Calculated properties

Crystal	System	Method	Remark	Quadrupole coupling C_Q of ¹⁷O [MHz]	Field-gradient asymmetry η
amorphous InGaZnO4 of low density (5.53 g/cm³)	O atom (bonded to 1 In, 1 Ga and 1 Zn; 2.83 Å from the defect) (the higher in coupling of 2 such) at an O vacancy holding two H (charge 0; as two H on metals; the missing O was bonded to 3 In and 1 Ga; nearest metals Ga at 1.9 Å, In at 2.3 Å, In at 2.4 Å, In at 2.8 Å and In at 3.6 Å)	r2SCAN	such values missed their lab check; a learned potential made the glass; includes a lasting rearrangement of the glass; the sign means little, as η is near 1	4.04	0.96